RbCo2O3 (R-3m) / PBE+U / total magnetic moment per atom 0.3 μB/atom
In3B3N4Sb2 (Amm2) / DFT-LDA / calculated band gap E<sub>g</sub> 0.0 eV